Compound  Symmetry  System  Functional  Remark  Result
polar orthorhombic (Pca21) ZrO2 with Ca on 6.25% of the cation sites and compensating vacancies on 3.12% of the O sites  -  (111) thin film, 0% epitaxial strain, one Zr30Ca2O62 SQS supercell, lowest unconstrained path found for ferroelectric switching of 32 f.u.  HSE06 on r2SCAN+rVV10 geometries  not checked against measurements; the polar phase is strongly distorted  energy barrier to polarisation reversal, ΔEb 57.1 meV per formula unit
Ru  P63/mmc  ordered alloy with P on 1 of 16 Ru sites, neutral Ru15P cell of symmetry Pm, in tension along [0001], other stresses relaxed  DFT-r2SCAN  run without spin, though a magnetic state lies lower at the highest stress; the cell distorts with no load, and only one orientation of that was followed  lateral strain in the [2-1-10] direction at 10.6% elongation -1.9 %; lateral strain in the [2-1-10] direction at 11.2% elongation -2.1 %; lateral strain in the [2-1-10] direction at 12.5% elongation -2.4 %
reaction Mo(CH2CHCH2)Cp(CO)2* → Mo(CH2CHCH2)(CO)2* + (Cp)* on Mo(110) precovered with 11.4 O per nm²  -  lateral cell area: 1.75 nm²  r2SCAN+rVV10//rev-vdW-DF2  the same calculation in rev-vdW-DF2 missed its lab check on clean surfaces' barriers; the layer rearranges into a higher form than its reference, and a lower one may exist; the layer has a lower arrangement that the search missed; a lower path may have been missed; only an estimate, as no saddle converged; DFT didn't follow the whole path  Ea from the adsorbed reactant 3.43 eV
the reactant complex of the gas-phase abstraction Co(EtCp)2 + OH → Co(cyclo[C(CHCH3)CHCHCHCH])(EtCp) + H2O  -  triplet  ωB97X-D3(BJ)  -  scissile C–H bond distance 1.10 angstrom; C-H MBO (bond broken on reaction) 0.91; oxygen–hydrogen distance for the bond that the reaction forms 2.76 angstrom; Mayer bond order (MBO) of the O–H bond created during the reaction 0.00
hydroxylated α-Al2O3(0001), with 15.3 bridging OH per nm², then modified (added HF: 0.7 per nm²)  -  recoil ejection of F from the surface, kick along the outward normal to the F atom, which has 2 F-Al bonds to the surface and lies 3.22 Å below the highest atom, 1.37 nm² cell at 0 K  DFT-r2SCAN  -  mean length of its F-Al bonds to the surface before the kick 1.84 angstrom; net Bader charge of the kicked fluorine atom prior to recoil -0.89 e; avg. Bader charge (bonded Al neighbors, pre-kick) 2.51 e
FeAl  Pm-3m  fully relaxed (110)[001] shear deformation  DFT-r2SCAN  a lower, probably false magnetic state was set aside; run without spin, though a magnetic state lies lower at the highest stress  d(Fe–Al) of the most stretched bond at shear strain γ = 0% 2.459 angstrom; d(Fe–Al) of the most stretched bond at shear strain γ = 1.4% 2.476 angstrom; d(Fe–Al) of the most stretched bond at shear strain γ = 3.5% 2.503 angstrom; d(Fe–Al) of the most stretched bond at shear strain γ = 7% 2.552 angstrom; d(Fe–Al) of the most stretched bond at shear strain γ = 10.5% 2.605 angstrom; d(Fe–Al) of the most stretched bond at shear strain γ = 14% 2.663 angstrom
InAl3P4  P-43m  cobalt substitutional on aluminum, ordered alloy, under the most favorable growth conditions for the defect, Δμ_Co = -0.53 eV and Δμ_Al = -0.98 eV relative to the elemental phases  r2SCAN with HSE06 band edges  the defect may not keep this charge in a larger cell; not checked against measurements  defect formation energy ΔHD,q (q = +3, EF = EV) 2.54 eV
polar orthorhombic (Pca21) HfO2 with Lu on 6.25% of the cation sites and compensating vacancies on 1.56% of the O sites  -  (001) film, 0% biaxial strain, Hf30Lu2O63 SQS cell, homogeneous polarization switching with polar and spacer layers interchanged  r2SCAN+rVV10  -  average anion displacement relative to the cations 0.545 angstrom; path-averaged effective charge of an anion -1.95 e
alpha-quartz GeO2  -  magnesium substitutional on germanium, charge -1, spin 1/2, about C2 symmetry, nucleus: Mg with 4 O at 1.87 to 1.97 Å, part of the defect, 1.96 Å from the atom with the most spin  DFT-HSE06  -  ²⁵Mg nuclear quadrupole coupling constant 14.8 MHz; quadrupole asymmetry parameter 0.85; spin density integrated over the atom's Voronoi cell -0.009 electrons; atomic s spin population ρs (PAW sphere) -0.002 electrons; l = 1 component of the spin population in the atom's PAW sphere -0.003 electrons; d-projected spin magnetization within the atom's PAW sphere -0.001 electrons
amorphous InZnO_x (In/Zn = 1/2)  -  O atom (bonded to 2 In and 2 Zn; 3.95 Å from the defect) at an O vacancy (charge +2; the missing O was bonded to 1 In and 3 Zn; nearest metals Zn at 1.6 Å, Zn at 2.2 Å, Zn at 2.2 Å, In at 3.2 Å and In at 3.3 Å)  HSE06 on r2SCAN geometries  such values missed their lab check; a learned potential made the glass; includes a lasting rearrangement of the glass  ¹⁷O NMR quadrupolar coupling parameter C_Q -1.79 MHz
amorphous GaZnO_x (Ga/Zn = 1/1)  -  O atom (bonded to 2 Ga and 1 Zn; 3.81 Å from the defect) at interstitial H (charge -1; as a hydroxyl; nearest metals Zn at 2.4 Å, Zn at 2.5 Å, Ga at 2.6 Å, Ga at 2.7 Å and Zn at 2.7 Å)  HSE06 on r2SCAN geometries  such values missed their lab check; a learned potential made the glass; metals trap two of the electrons; includes a lasting rearrangement of the glass  ¹⁷O NMR quadrupolar coupling parameter C_Q 5.56 MHz
hydroxylated monoclinic ZrO2(-111), with 4.5 bridging OH per nm²  -  C atom (bonded to 2 H, C and Si) of intact adsorbed Si(nPr)(OMe)3, coverage 0.75 per nm²  PBEsol ΔSCF on r2SCAN+rVV10 geometries  its lab check passed, but had no case like this; a bond of the surface opens  C 1s core ionization energy (relative to the vacuum level of the surface with no adsorbate, calibrated using one experimental peak) 289.27 eV